Formula	Symmetry	Case	Theory	Remark	Result
BaSrW₂O₆	P4/mmm	-	r²SCAN	doubtful: it includes the strain energy of another functional's geometry	formation energy per atom -2.6 eV/atom
Cu₄TiS₄	I4̄2m	-	GGA-PBE	-	V/N 18 Å^3/atom
AgPb	P4/mmm	superlattice with 3/3 periodicity	EAM (force field)	-	V/N 24 Å^3/atom
Nb2S2TeSe	R3m	1 + 1 superlattice	PBE+D3(BJ)	-	formation energy per atom -0.9 eV/atom
Cd₂Zn₂Se₂TeS	P3m1	superlattice with 1/1 periodicity	Stillinger-Weber (force field)	-	C44 28.82 GPa; ν_VRH 0.292; longitudinal sound velocity vl (polycrystalline) 4.511 km/s; transverse sound velocity vt of the polycrystalline aggregate 2.446 km/s; Debye characteristic temperature from elastic data 275.2 K
Co₂Pd₂Si₃Ge	Pm	-	GGA-PBE	-	formation energy per atom -0.4 eV/atom
MgZnSe₂	Pmc2₁	superlattice with 3/3 periodicity	BLYP+D3	-	calculated band gap 2.0 eV
Sb₂Se₂Te	-	nanosheet	HSE	-	electron affinity (EA) 4.6 eV
Ag₄CoCuSn₂	Pm	superlattice with 1/1 periodicity	r²SCAN	-	magnetic moment 0.2 μB/atom
Zn₄S₂TeSe	P4̄m2	superlattice with 1/1 periodicity	GGA-PBE	-	Hill shear modulus 28.07 GPa; polycrystalline Young's modulus (Hill) 72.53 GPa; C11 104.9 GPa; C12 25.53 GPa; C13 45.60 GPa; C33 79.43 GPa
In2Al2AsP2Sb	Pm	-	PET-MAD-S 1.6 (machine-learned potential)	-	V/N 26 Å^3/atom
YScAl₂N₄	Cm	-	r²SCAN	-	V/N 11 Å^3/atom
zinc-blende GaSb	F-43m	-	MS2	-	V/N 29 Å^3/atom
Cd2SeTe	P-4m2	-	WC	-	electron effective mass 0.04 m0
Na₂TaNbO₆	Pmm2	superlattice with 1/1 periodicity	SevenNet-0+D3(BJ) (machine-learned potential)	-	formation energy per atom -2.6 eV/atom
germanium diselenide	-	nanosheet	DFT-LDA	-	work function 5.8 eV